CuUCl6 [C2/m] / r²SCAN+rVV10 / hole mass (at 2° from [101]): 0.74 m_e / hole mass (along b): 9.2 m_e
LaAgSnSe3 [Pnma] / r²SCAN+rVV10 / mean Bader charge (Ag): 0.22 e / mean Bader charge (La): 1.84 e / mean Bader charge (Sn): 0.97 e / mean Bader charge (Se): -1.01 e